When substitutional Al on the Si sublattice at the (211) twin boundary in C11b MoSi2 (Si substitutional site, 2.0 Å off the boundary plane, 1 solute/0.85 nm²) is calculated with r2SCAN (remark: not checked against measurements), the segregation energy from a substitutional site in bulk MoSi2 (negative if bound) is 0.03 eV.